Compound  Space group  Functional  Result
Bi<sub>4</sub>Ru<sub>2</sub>O<sub>11</sub>  No. 2  r2SCAN meta-GGA  elastic constant (C11) 204 GPa; elastic constant (C12) 81.4 GPa; elastic constant (C13) 49.7 GPa; elastic constant (C22) 243 GPa; elastic constant (C23) 61.4 GPa; elastic constant (C33) 184 GPa
Sr<sub>2</sub>Cu<sub>3</sub>Ga<sub>2</sub>  No. 12  r2SCAN meta-GGA  elastic constant (C11) 98.6 GPa; elastic constant (C12) 35.8 GPa; elastic constant (C13) 22.1 GPa; elastic constant (C22) 92.5 GPa; elastic constant (C23) 43.2 GPa; elastic constant (C33) 107 GPa
ScNi5P2  Immm  r2SCAN meta-GGA  elastic constant (C11) 274 GPa; elastic constant (C12) 112 GPa; elastic constant (C13) 141 GPa; elastic constant (C22) 386 GPa; elastic constant (C23) 116 GPa; elastic constant (C33) 290 GPa
Ru<sub>4</sub>Al<sub>13</sub>  No. 12  r2SCAN meta-GGA  elastic constant (C46) -11.9 GPa
Y2Ga2GeSi  Amm2  r2SCAN meta-GGA  elastic constant (C44) 65.4 GPa; elastic constant (C55) 45.5 GPa; elastic constant (C66) 30.8 GPa
Nd<sub>3</sub>CuSnS<sub>7</sub>  No. 173  r2SCAN meta-GGA  elastic constant (C11) 112 GPa; elastic constant (C12) 36.2 GPa; elastic constant (C13) 50.4 GPa; elastic constant (C33) 52.5 GPa; elastic constant (C44) 33.4 GPa
Sr<sub>2</sub>MgP<sub>2</sub>  No. 72  r²SCAN+rVV10  elastic constant (C44) 27.3 GPa; elastic constant (C55) 34.0 GPa; elastic constant (C66) 28.3 GPa
Ag2Ru2O7  C2/m  r2SCAN meta-GGA  elastic constant (C44) 8.0 GPa; elastic constant (C55) 21.3 GPa; elastic constant (C66) 10.8 GPa; elastic constant (C15) -19.4 GPa; elastic constant (C25) 0.6 GPa; elastic constant (C35) -8.1 GPa
YMgCrS<sub>4</sub>  No. 74  r2SCAN meta-GGA  elastic constant (C44) 35.1 GPa; elastic constant (C55) 37.3 GPa; elastic constant (C66) 17.6 GPa
Ca<sub>2</sub>AuGa<sub>3</sub>Al<sub>4</sub>  No. 115  r2SCAN meta-GGA  elastic constant (C11) 101 GPa; elastic constant (C12) 55.2 GPa; elastic constant (C13) 42.1 GPa; elastic constant (C33) 152 GPa; elastic constant (C44) 37.8 GPa; elastic constant (C66) 33.3 GPa
AgNi<sub>2</sub>F<sub>6</sub>  No. 2  r²SCAN+U  elastic constant (C24) -0.6 GPa; elastic constant (C25) 3.0 GPa; elastic constant (C26) 0.3 GPa; elastic constant (C34) -3.4 GPa; elastic constant (C35) 1.0 GPa; elastic constant (C36) -0.1 GPa
La<sub>3</sub>Ir<sub>2</sub>Pt<sub>2</sub>Ge<sub>4</sub>  No. 71  r2SCAN meta-GGA  elastic constant (C44) 49.4 GPa; elastic constant (C55) 48.1 GPa; elastic constant (C66) 62.4 GPa
Ca<sub>2</sub>FeRhSn<sub>4</sub>  No. 38  r2SCAN meta-GGA  elastic constant (C11) 101 GPa; elastic constant (C12) 73.2 GPa; elastic constant (C13) 34.6 GPa; elastic constant (C22) 122 GPa; elastic constant (C23) 37.0 GPa; elastic constant (C33) 90.9 GPa
BaNbO<sub>2</sub>N  No. 99  r2SCAN meta-GGA  elastic constant (C11) 291 GPa; elastic constant (C12) 109 GPa; elastic constant (C13) 82.3 GPa; elastic constant (C33) 75.9 GPa; elastic constant (C44) 79.8 GPa; elastic constant (C66) 106 GPa
kröhnkite-type Na<sub>2</sub>Cd(SO<sub>4</sub>)<sub>2</sub>·2H<sub>2</sub>O  -  r2SCAN meta-GGA  elastic constant (C44) 14.5 GPa; elastic constant (C55) 31.9 GPa; elastic constant (C66) 18.1 GPa; elastic constant (C15) -8.0 GPa; elastic constant (C25) 0.6 GPa; elastic constant (C35) -2.6 GPa
C14H19NO  Pc  r²SCAN+rVV10  elastic constant (C44) 10.8 GPa; elastic constant (C55) 4.3 GPa; elastic constant (C66) 4.3 GPa; elastic constant (C15) -0.1 GPa; elastic constant (C25) -2.2 GPa; elastic constant (C35) -1.3 GPa